Calculated properties

Q: What does r2SCAN meta-GGA give for an O atom (bonded to 1 In, 1 Ga and 1 Zn; 2.84 Å from the defect) at interstitial H (charge -1; as H on metal; nearest metals Zn at 1.6 Å, Ga at 1.9 Å, Zn at 2.3 Å, Ga at 2.8 Å and Ga at 3.0 Å) in In-Ga-Zn oxide (amorphous, 2:3:1 metal atomic ratio) (remark: not checked against measurements; a learned potential made the glass; usually not the lowest form at this charge; without the cell's charged background, about 0.2 eV higher per unit of positive charge; with the core hole its sign may differ)?
A: The initial-state O 1s binding energy relative to the average for oxygen in the defect-free film is -0.22 eV and the initial-state oxygen 1s core-electron binding energy minus that of the same atom without the defect is -0.28 eV.

Q: What does rev-vdW-DF2 give for the band of the O-H stretch of OH bonded to Si (one mode per cell) at the reacting site before the step O-H* + SiMe3(NMe2) → O-SiMe3* + HNMe2 on OH/H-terminated Si(100)-(2×1) (one of each per dimer, all OH on the same side of the dimer row) (1.2 nm² supercell)?
A: The mean bond length ⟨r⟩ of the stretching bonds is 0.974 Å.

Q: What does HISS give for a three-coordinated Si dangling-bond site (neighbours: two Si, one O) near the interface of Al-doped HfO2/SiO2 on a Si(001) substrate (at a depth of 0.6 Å in Si, measured from interface 1 between its upper (001) face and SiO2) (remark: one site in one model; the same calculation in HSE06 failed its lab check)?
A: The effective correlation energy U for defect charge q = 0 is 1.14 eV.

Task: estimate the DFT (PBEsol) result for polar orthorhombic (Pca21) HfO2 ((001) film at +1% biaxial strain) (remark: not checked against measurements).
Answer: one third of the trace of the static dielectric tensor at fixed strain 23.4, static dielectric constant perpendicular to the film plane at constant strain 23.0, mean electronic dielectric constant 5.13, ε_aa(0) at fixed strain, a being the long axis 20.7, strain-clamped static dielectric constant ε_bb 26.4 and static relative permittivity ε_r along the polar c-axis at constant strain 23.0

Q: What does transition-state theory on HSE06-D3(BJ)//r2SCAN+rVV10 give for the reaction O-H* + SiH2(NEt2)2 → O-SiH(NEt2)2* + H2 (first ligand exchange) on a-SiO2 slab with a surface OH concentration of 4.1 per nm² (1.45 nm² surface cell) (remark: r2SCAN+rVV10 missed its lab check on barriers; one patch of a glass that a learned potential made)?
A: The log10 of the rate constant (s⁻¹) for reaction from the adsorbed state at 100 °C is -6.1, the log10 of the rate constant (s⁻¹) for reaction from the adsorbed state at 200 °C is -2.2, the log10 of the rate constant (s⁻¹) for reaction from the adsorbed state at 300 °C is 0.3 and the log10 of the rate constant (s⁻¹) for reaction from the adsorbed state at 400 °C is 2.0.

Q: What does HSE06 hybrid DFT give for Ir substituting for Ga (Ir_Ga) in InGaZnO4 (space group P2/m) (no cation disorder, net spin moment per supercell 0 μB in charge state +2 and 1 μB in charge state +1) (remark: such barriers missed their lab check, and real ones can be far lower)?
A: The Marcus barrier height for electron trapping at the defect with charge +2 is 0.04 eV, the hole capture barrier E_b (classical, CCD, initial charge state q = +1) is 0.01 eV and the Marcus hole-capture barrier, q = +1 is 0.00 eV.

Task: estimate the transition-state theory on HSE06-D3(BJ)//r2SCAN+rVV10 result for the reaction Mo(CO)6 → Mo(CO)5* + CO at a full inhibitor layer of CF3COOH (bound by CF3COOH + OH* → C2O2F3* + H2O; 3.6 per nm²), less one molecule per cell, on amorphous Al2O3 with 7.2 OH per nm² (1.11 nm² cell, gas at 10 Pa) (remark: not checked against measurements; one patch of a glass that a learned potential made; the slab has a lower form; with estimated vibrations).
Answer: log10 of the forward rate constant from the adsorbed state (s⁻¹) at 250 °C -3.3

Q: What does r2SCAN+rVV10 give for a single Cu adatom on Ru(0001), with a quarter layer of O in hcp hollows (2×2) (unreacted with the surface) (remark: this method missed its lab check; the slab's magnetism may be an artefact)?
A: The E_b = E_slab + E_atom − E_slab+atom is 3.16 eV.

Task: estimate the ωB97M-V//ωB97X-D3(BJ) result for gaseous RhCp(NMe3) (name: (cyclopentadienyl)(trimethylamine)rhodium).
Answer: singlet energy relative to the triplet (without ZPE) 0.23 eV

Task: estimate the transition-state theory with Eckart tunneling on PBE0-D3(BJ)//ωB97X-D3(BJ) result for the metathesis reaction SnCl4 + Al(CH3)3 → Sn(CH3)Cl3 + Al(CH3)2Cl in the gas phase (remark: not checked against measurements; overstated, as the saddle lies below the reactants).
Answer: log10(k_∞/cm³ molecule⁻¹ s⁻¹) at 100 °C -14.0, log10(k_∞/cm³ molecule⁻¹ s⁻¹) at 200 °C -14.1, log10(k_∞/cm³ molecule⁻¹ s⁻¹) at 300 °C -14.2 and log10(k_∞/cm³ molecule⁻¹ s⁻¹) at 400 °C -14.2

Task: estimate the B3LYP-D4/C-PCM with no outer waters result for aqueous [As(C2O4)(OH)4]⁻ (octahedral, singlet, ligand bound by 2 carboxyl O; ligand, in any protonation state: oxalate).
Answer: d(As–O_carboxyl) 1.967 Å, minimum arsenic–oxygen bond length to an OH ligand 1.800 Å and length of the longest arsenic–hydroxide bond 1.816 Å

Task: estimate the r2SCAN+rVV10 result for a gain peak (mostly the bend of NH bonded to two Si; the lower in wavenumber of 2 such) in the infrared difference spectrum (after less before, reacting groups only, field normal to the surface, 20 cm-1 line width) of the step N-H* + Si(nPr)Cl3 → N-Si(nPr)Cl2* + HCl on (0001) face of beta-Si3N4 carrying 6.0 NH2 sites and 6.0 NH sites per nm² (1.5 nm² supercell) (remark: such values missed their lab check in r2SCAN+rVV10; the product may have lower forms).
Answer: harmonic frequency 1177 cm^-1